Computed values

HSE06 run on orthorhombic Cd2RbK3Cl4Br4 [Amm2] (remark: doubtful: the cell and its end members may not have kept one structure) finished: ΔE_mix vs. I4/mmm Rb2CdCl2Br2 and I4/mmm K2CdCl2Br2 = 0.776 meV/atom
r2SCAN run on orthorhombic CdRbKCl2Br2 [Cmcm] finished: ΔE_mix vs. I4/mmm Rb2CdCl2Br2 and I4/mmm K2CdCl2Br2 = 1.351 meV/atom